Calculated properties

1. FeCoB2 [Pmma], superlattice with a 1 + 1 repeat: DFT (PBE) D_calc 7.201 g/cm^3, nearest-neighbor distance averaged over all atoms 1.966 Å, unit-cell parameter a 3.006 Å, lattice constant b 2.860 Å, lattice parameter c 7.318 Å, average distance from Co to its 7 nearest neighbors 2.118 Å
2. In2NaLiO2 [P4/mmm], superlattice with a 1 + 1 repeat: DFT (PBE) D_calc 5.108 g/cm^3, nearest-neighbor distance averaged over all atoms 2.257 Å, unit-cell parameter a 3.245 Å, lattice parameter c 9.004 Å, average distance from Li to its 4 nearest neighbors 2.294 Å, average distance from Na to its 4 nearest neighbors 2.294 Å
3. BaSrNbTiO6 [P4/mmm], superlattice with a 2 + 2 repeat: DFT (PBEsol) D_calc 5.994 g/cm^3, nearest-neighbor distance averaged over all atoms 2.144 Å, unit-cell parameter a 4.001 Å, lattice parameter c 15.98 Å, average distance from Sr to its 12 nearest neighbors 2.807 Å, average distance from Ba to its 12 nearest neighbors 2.852 Å
4. AlGaPAs [Pmm2], superlattice with a 1 + 1 repeat: DFT (PBEsol) D_calc 3.910 g/cm^3, nearest-neighbor distance averaged over all atoms 2.394 Å, unit-cell parameter a 3.933 Å, lattice constant b 3.936 Å, lattice parameter c 5.558 Å, average distance from Al to its 4 nearest neighbors 2.409 Å
5. BaSrHfZrO6 [F-43m], superlattice with a 1 + 1 repeat: DFT (PBEsol) D_calc 6.888 g/cm^3, nearest-neighbor distance averaged over all atoms 2.238 Å, unit-cell parameter a 8.289 Å, average distance from Hf to its 6 nearest neighbors 2.062 Å, average distance from Zr to its 6 nearest neighbors 2.082 Å
6. CeCuSn [P63/mmc]: DFT (PBEsol) D_calc 8.011 g/cm^3, nearest-neighbor distance averaged over all atoms 2.811 Å, unit-cell parameter a 4.515 Å, lattice parameter c 7.571 Å, average distance from Ce to its 12 nearest neighbors 3.221 Å [measured: a = 4.57, c = 7.903 Å (CaIn2 type)]
7. CuAgIn5Sn [P4mm], superlattice with a 2 + 2 repeat: DFT (r2SCAN) D_calc 7.897 g/cm^3, nearest-neighbor distance averaged over all atoms 2.992 Å, unit-cell parameter a 3.182 Å, lattice parameter c 35.89 Å, average distance from Cu to its 12 nearest neighbors 2.950 Å, average distance from Ag to its 12 nearest neighbors 3.080 Å
8. BaPbHfSnO6 [P4mm], superlattice with a 1 + 1 repeat: DFT (r2SCAN) D_calc 8.719 g/cm^3, nearest-neighbor distance averaged over all atoms 2.203 Å, unit-cell parameter a 4.135 Å, lattice parameter c 8.218 Å, average distance from Sn to its 6 nearest neighbors 2.058 Å, average distance from Hf to its 6 nearest neighbors 2.070 Å
9. Co2Ni2SiGe3 [Pm], 1 + 1 superlattice: DFT (PBE) D_calc 7.604 g/cm^3, nearest-neighbor distance averaged over all atoms 2.328 Å, unit-cell parameter a 5.293 Å, lattice constant b 3.365 Å, lattice parameter c 5.900 Å, lattice angle β of the conventional cell 90.01 °
10. HfSiO4 [I41md]: DFT (PBEsol) D_calc 7.395 g/cm^3, nearest-neighbor distance averaged over all atoms 1.808 Å, unit-cell parameter a 6.381 Å, lattice parameter c 5.968 Å, average distance from Hf to its 6 nearest neighbors 2.050 Å [measured: HfSiO4 (tetragonal, I41/amd): density = 7 g/cm³ (298 K)]
11. TiVMo2N4 [P-6m2], 2 + 2 superlattice: DFT (PBEsol) D_calc 7.650 g/cm^3, nearest-neighbor distance averaged over all atoms 2.112 Å, unit-cell parameter a 2.818 Å, lattice parameter c 21.89 Å, average distance from Ti to its 6 nearest neighbors 2.153 Å, average distance from V to its 6 nearest neighbors 2.082 Å
12. Zr2CN [C2/m]: DFT (r2SCAN) D_calc 6.885 g/cm^3, nearest-neighbor distance averaged over all atoms 2.308 Å, unit-cell parameter a 10.91 Å, lattice constant b 3.289 Å, lattice parameter c 5.694 Å, lattice angle β of the conventional cell 100.0 °